Calculated properties

r2SCAN meta-GGA gives orthorhombic Zr₂Zn₃Sn (space group Fmmm) a ratio of absorption cross-section to particle volume for a small sphere suspended in water at wavelengths of 400 to 700 nm of 12 μm²/μm³ and a ratio of absorption cross-section to particle volume for a small sphere suspended in water at wavelengths of 700 to 1350 nm of 4.9 μm²/μm³.

r2SCAN meta-GGA predicts that orthorhombic Sc₆RuCu₅ (space group Cmmm) has a ratio of absorption cross-section to particle volume for a small sphere suspended in water at wavelengths of 400 to 700 nm of 22 μm²/μm³ and a ratio of absorption cross-section to particle volume for a small sphere suspended in water at wavelengths of 700 to 1350 nm of 10 μm²/μm³.

r2SCAN meta-GGA gives hexagonal Hf₃Pd₂CuZn₃ (space group P6̄2m) a ratio of absorption cross-section to particle volume for a small sphere suspended in water at wavelengths of 400 to 700 nm of 15 μm²/μm³ and a ratio of absorption cross-section to particle volume for a small sphere suspended in water at wavelengths of 700 to 1350 nm of 4.9 μm²/μm³.

r2SCAN meta-GGA gives orthorhombic Mn₂Pd₃Pt (space group Cmmm) a ratio of absorption cross-section to particle volume for a small sphere suspended in water at wavelengths of 400 to 700 nm of 12 μm²/μm³ and a ratio of absorption cross-section to particle volume for a small sphere suspended in water at wavelengths of 700 to 1350 nm of 4.6 μm²/μm³.